First-principles data

crystal & space group & functional & remark & alloy formation enthalpy from the Pmmm parent compounds Pb$_4$SSe$_2$Te and Sn$_4$SSe$_2$Te [meV per atom] \\
\hline
Pb$_2$Sn$_2$SSe$_2$Te & Pmmm & PBEsol & doubtful: the cell and its end members may not have kept one structure & 7.425 \\